DFT results

Crystal; Symmetry; Case; experiment; Method; Remark; Formation enthalpy [eV/atom]
Cu2HfSe3; #11; -; -; rVV10; -; -0.64
TaNb2Si2; P4/mbm; -; -; PET-OMAD-S (machine-learned potential); -; -0.72
InSbSe3; #36; two-dimensional crystal, 1L nanosheet; -; SCAN; doubtful: it includes the strain energy of another functional's geometry; -0.40
Zr3RuZn2; P-3m1; -; -; r2SCAN+SOC; doubtful: it includes the strain energy of another functional's geometry; -0.41
HfTiMoNi; F-43m; -; -; mBEEF; doubtful: it includes the strain energy of another functional's geometry; -0.28
CdSnCl6; #148; -; -; hybrid DFT (HSE06); -; -1.00
NbPtS2Se2; #6; two-dimensional crystal, 1L nanosheet; -; HSE06+D3(BJ); doubtful: it includes the strain energy of another functional's geometry; -0.49
Co2NiCu2; R-3m; -; -; DFT (r2SCAN); -; 0.06
Y2ScAu2; #127; -; -; hybrid DFT (HSE06); doubtful: it includes the strain energy of another functional's geometry; -0.72
Nb2VIr5; Amm2; -; -; PET-OMat-S (machine-learned potential); -; -0.54
Sc3Hf2ZrN6; #12; -; -; PET-OMat-S (machine-learned potential); -; -1.96
OsTlOCl4; #12; -; -; rVV10; -; -0.98
Li2TeI6; #148; -; -; r2SCAN+D3(BJ); -; -0.96
SrPdP; #187; -; -; DFT (PBEsol); -; -1.04
Sr2AlGeAs; #11; -; -; PET-OMAD-S (machine-learned potential); -; -0.69
Ni5GaSe2; #139; two-dimensional crystal, 1L nanosheet; -; MS0; doubtful: it includes the strain energy of another functional's geometry; -0.35
LaSe2; Immm; -; -; MACE-MPA-0+D3(BJ) (machine-learned potential); -; -1.76
Sc4InAl; #187; -; -; SOGGA; doubtful: it includes the strain energy of another functional's geometry; -0.38
Co2NiAl5; #107; -; -; SevenNet-0 (machine-learned potential); -; -0.47
Fe3C-type Pt3Si; -; -; Pt3Si (phase not stated): formation enthalpy -210.9 kJ/mol; DFT (r2SCAN); -; -0.53
Mg4Pb4TeS3Se4; #1; -; -; DFT (LDA); doubtful: it includes the strain energy of another functional's geometry; -0.92
Pb3Zr2SnO9; Cm; -; -; LAK; -; -2.47
CaLaAsSe; #160; -; -; optB88-vdW; doubtful: it includes the strain energy of another functional's geometry; -1.85
Nb2CSe2; #164; -; -; GAM; doubtful: it includes the strain energy of another functional's geometry; -0.32